Simulation summary

formula & space group & system & method & length of the most stretched Ge–Ge bond at 27.5% tensile strain [Å] \\
\hline
Ge & Fd-3m & in tension along [210], other stresses relaxed & r2SCAN & 2.720 \\